Computed values

| formula | space group | method | remark | result | observed |
|---|---|---|---|---|---|
| Sn₂Si₇C | P1 | SevenNet-l3i5 (machine-learned potential) | doubtful: it relaxed to a cell whose proportions differ from the given one's by over 8% | isotropic shear modulus μ (Hill approximation) 28.59 GPa; VRH-averaged elastic modulus E 75.72 GPa; Voigt-Reuss-Hill Poisson ratio ν_VRH 0.325; longitudinal sound velocity vl (polycrystalline) 5.486 km s⁻¹; polycrystalline transverse sound velocity 2.796 km s⁻¹; Debye temperature derived from elastic moduli 342.2 K | - |
| hexagonal diamond Sn | P63/mmc | revPBE | - | isotropic shear modulus μ (Hill approximation) 20.85 GPa; VRH-averaged elastic modulus E 51.83 GPa; C11 64.16 GPa; C12 20.19 GPa; C13 15.34 GPa; C33 72.45 GPa | Sn (I41/amd): shear modulus = 18.4 GPa (cast), Young's modulus = 44.3 GPa (tensile) |
| Tl₂ClI | P4/mmm | MACE-MPA-0 (machine-learned potential) | - | isotropic shear modulus μ (Hill approximation) 6.44 GPa; VRH-averaged elastic modulus E 16.90 GPa; C11 23.38 GPa; C12 16.07 GPa; C13 5.26 GPa; C33 34.06 GPa | - |
| 3R-gallium selenide | - | r2SCAN+D3(BJ) | - | isotropic shear modulus μ (Hill approximation) 19.69 GPa; VRH-averaged elastic modulus E 48.78 GPa; C11 104.5 GPa; C12 26.60 GPa; C13 9.57 GPa | - |
| hexagonal-diamond germanium | - | optB86b-vdW | - | isotropic shear modulus μ (Hill approximation) 40.71 GPa; VRH-averaged elastic modulus E 100.0 GPa; C11 120.2 GPa; C12 35.03 GPa; C13 24.91 GPa; C33 142.0 GPa | Ge (Fd-3m): shear modulus = 54.8 GPa, Young's modulus = 128 GPa |
| BAlAsSb | Pmm2 | MACE-MPA-0 (machine-learned potential) | doubtful: it relaxed to a cell whose proportions differ from the given one's by over 8% | isotropic shear modulus μ (Hill approximation) 28.72 GPa; VRH-averaged elastic modulus E 76.86 GPa | - |
| ScInGa₂O₆ | R3 | MACE-MPA-0 (machine-learned potential) | - | isotropic shear modulus μ (Hill approximation) 72.64 GPa; VRH-averaged elastic modulus E 191.6 GPa; C11 295.3 GPa; C12 144.6 GPa; C13 109.4 GPa; C33 273.1 GPa | - |
| Ba₂PbSnO₆ | P4/mmm | SevenNet-0 (machine-learned potential) | - | isotropic shear modulus μ (Hill approximation) 69.21 GPa; VRH-averaged elastic modulus E 172.3 GPa; C11 219.7 GPa; C12 59.65 GPa; C13 59.55 GPa; C33 215.5 GPa | - |